DFT results

Within r2SCAN meta-GGA, a neutral Ga-on-I antisite (next to 2 Ga, 3 K and 1 Na) in K2NaGaI4 [P2/m] (32-atom cell, from the pure elements) is found to have a defect formation enthalpy ΔHf of 4.4 eV.
A neutral Ru vacancy (next to 4 Al, 2 Nb and 2 Ti) in TiNb2Ru6Al3 [I4/mmm] (24-atom cell, from the pure elements) was studied in GAM (remark: doubtful: it includes the strain energy of another functional's geometry), where its defect formation enthalpy ΔHf equals 3.7 eV.
Within r2SCAN meta-GGA, neutral P(Sb) (next to 1 Al and 3 In) in ordered In0.5Al0.5P0.625Sb0.375 [Pm] (64-atom supercell, referenced to the pure elements) is found to have a defect formation enthalpy ΔHf of -0.7 eV.
Neutral V(Nb) (site 3 of 3) in C3 Nb5 Ta1 [R3] (36-atom supercell, referenced to the pure elements) was studied in PET-MAD-S 1.6 (machine-learned potential), where its defect formation enthalpy ΔHf equals 4.4 eV.
Within HSE06 hybrid DFT, a neutral O interstitial in Cr2Rh3 [I4/mmm] (25-atom cell, Cr-rich) (remark: doubtful: it includes the strain energy of another functional's geometry) is found to have a defect formation enthalpy ΔHf of -1.4 eV.
Neutral V(Si) in Ge5 Si1 [R32] (germanium-rich, 48 atoms/cell) was studied in r2SCAN meta-GGA, where its defect formation enthalpy ΔHf equals 3.1 eV.
Within HSE06 hybrid DFT, a neutral P vacancy in CrVO4-type PVO4 [Cmcm] (36-atom cell, from the pure elements) (remark: not the ground state; doubtful: it includes the strain energy of another functional's geometry) is found to have a defect formation enthalpy ΔHf of 8.5 eV.
Within AM05, neutral V(P) (site 3 of 3) in Ga7 P3 Sb4 [Cm] (42-atom supercell, referenced to the pure elements) (remark: doubtful: it includes the strain energy of another functional's geometry) is found to have a defect formation enthalpy ΔHf of 1.9 eV.
Neutral Pd(Al) in Al3 Co2 Pd1 Zr3 [P31m] (27-atom supercell, referenced to the pure elements) was studied in DFT (PBEsol), where its defect formation enthalpy ΔHf equals 0.5 eV.
Within HSE06 hybrid DFT, neutral Y(La) in Co2 La1 Y1 [Amm2] (28-atom supercell, referenced to the pure elements) (remark: doubtful: it includes the strain energy of another functional's geometry) is found to have a defect formation enthalpy ΔHf of -0.4 eV.
Neutral Hf(i) in Fe2 Hf3 In1 [P4/mmm] (24-atom supercell, referenced to the pure elements) was studied in PET-OMat-S (machine-learned potential), where its defect formation enthalpy ΔHf equals 6.2 eV.
Neutral V(Mo) (8-fold site) in Mo2 Ta2 W1 [Fmm2] (35-atom supercell, referenced to the pure elements) was studied in HSE06 hybrid DFT (remark: doubtful: it includes the strain energy of another functional's geometry), where its defect formation enthalpy ΔHf equals 4.4 eV.
Within r2SCAN meta-GGA, neutral V(Cu) (site 1 of 3) in Cu4 Ge3 In1 Sr2 [P-4m2] (30-atom supercell, referenced to the pure elements) (remark: doubtful) is found to have a defect formation enthalpy ΔHf of 0.9 eV.
A neutral S interstitial in Sn5S6Se4 [P-3m1] (45-atom cell, from the pure elements) was studied in rVV10, where its defect formation enthalpy ΔHf equals 0.8 eV.
Neutral C(i) in C6 Hf4 Nb1 Ti1 [P3m1] (48-atom supercell, referenced to the pure elements) was studied in r2SCAN meta-GGA, where its defect formation enthalpy ΔHf equals 3.1 eV.
Within HSE06 hybrid DFT, neutral V(Se) (site 3 of 4) in a sheet of Se8 Ta3 W1 (36-atom supercell, referenced to the pure elements) (remark: doubtful: it includes the strain energy of another functional's geometry) is found to have a defect formation enthalpy ΔHf of 3.0 eV.
Neutral Al(S) (2-fold site) in aluminum sulfide (Al2S3) [I4_1md] (sulfur-rich, 40 atoms/cell) was studied in DFT (PBEsol), where its defect formation enthalpy ΔHf equals 6.9 eV.
Within DFT-LDA, a neutral Co-on-Cu antisite (site 4 of 5) in Co2NiCu5 [Pmm2] (32-atom cell, from the pure elements) (remark: doubtful: it includes the strain energy of another functional's geometry) is found to have a defect formation enthalpy ΔHf of 0.5 eV.
Within DFT (PBEsol), a neutral C-on-Br antisite in Ba2CN2BrI [Cm] (28-atom cell, from the pure elements) (remark: doubtful: it relaxed to a cell whose proportions differ from the given one's by over 8%) is found to have a defect formation enthalpy ΔHf of 8.3 eV.
Neutral Hf(Zr) in C4 Hf4 N1 Zr1 [R3m] (40-atom supercell, referenced to the pure elements) was studied in r2SCAN meta-GGA, where its defect formation enthalpy ΔHf equals -0.1 eV.
Within r2SCAN meta-GGA, neutral Al(B) in Al1 B4 N5 [I-4] (30-atom supercell, referenced to the pure elements) is found to have a defect formation enthalpy ΔHf of 1.1 eV.
Neutral V(As) (site 2 of 3) in As5 P1 Y6 [C2/m] (36-atom supercell, referenced to the pure elements) was studied in DFT (PBEsol), where its defect formation enthalpy ΔHf equals 3.2 eV.
Within HSE06 hybrid DFT, neutral S(i) in strontium disulfide (SrS2) [C2/c] (strontium-rich, 24 atoms/cell) (remark: doubtful: it includes the strain energy of another functional's geometry) is found to have a defect formation enthalpy ΔHf of 3.5 eV.
Within r2SCAN meta-GGA, a neutral Cd vacancy in Mg3Cd2ZnTe6 [P-4m2] (48-atom cell, from the pure elements) (remark: doubtful) is found to have a defect formation enthalpy ΔHf of 3.2 eV.
Neutral V(Sb) (site 2 of 6) in As1 Ga4 In3 Sb6 [P1] (28-atom supercell, referenced to the pure elements) was studied in HSE06 hybrid DFT (remark: doubtful: it includes the strain energy of another functional's geometry), where its defect formation enthalpy ΔHf equals 2.7 eV.
A neutral Fe vacancy (next to 6 Fe, 2 Ga and 5 Ge) in Fe4GaGe3 [R3] (32-atom cell, from the pure elements) was studied in MACE-MPA-0 (machine-learned potential), where its defect formation enthalpy ΔHf equals 0.7 eV.
Within optB88-vdW, a neutral Rh-on-Ir antisite (site 2 of 3) in Ir5RhAl6 [Cmmm] (36-atom cell, from the pure elements) (remark: doubtful: it includes the strain energy of another functional's geometry) is found to have a defect formation enthalpy ΔHf of -0.3 eV.
Within HSE06 hybrid DFT, a neutral Cd-on-Mg antisite (next to 3 S and 1 Se) in Mg3Cd3S2Se4 [P3m1] (36-atom cell, from the pure elements) is found to have a defect formation enthalpy ΔHf of 1.4 eV.
Within r2SCAN meta-GGA, neutral V(Ga) in Cu2 Ga1 Ni1 Sc4 [R-3m] (32-atom supercell, referenced to the pure elements) is found to have a defect formation enthalpy ΔHf of 2.1 eV.
Within HSE06 hybrid DFT, neutral Cu(Ga) in Al1 Cu1 Ga1 Hf1 [Pmmm] (32-atom supercell, referenced to the pure elements) (remark: doubtful: it includes the strain energy of another functional's geometry) is found to have a defect formation enthalpy ΔHf of 1.0 eV.
Within DFT-LDA, neutral Fe(Mg) in Fe1 Mg1 P2 Ru1 [I-4m2] (25-atom supercell, referenced to the pure elements) (remark: doubtful: it includes the strain energy of another functional's geometry) is found to have a defect formation enthalpy ΔHf of 2.5 eV.
A neutral Ge vacancy (site 8 of 15) in Ge15Si [P1] (32-atom cell, Ge-rich) was studied in DFT (PBEsol) (remark: doubtful), where its defect formation enthalpy ΔHf equals 2.1 eV.